At the r²SCAN+rVV10 level, a Cl atom (bonded to H, and to Al of the surface; donating an H bond to F) of intact adsorbed HCl on amorphous Al2O3 surface at a coverage of 7.2 F atoms per nm² (coverage 0.90 per nm²) (remark: one small patch, and a learned potential made the glass; the surface is metastable, as it has a lower form; a bond of the surface opens) shows a bond distance R(Cl–H) of 1.36 Å, an adsorbate–surface Cl–Al bond length of 2.48 Å, a H···F hydrogen-bond length (as donor) of 1.54 Å and a vertical position with respect to the top non-H surface atom prior to adsorption of 0.6 Å.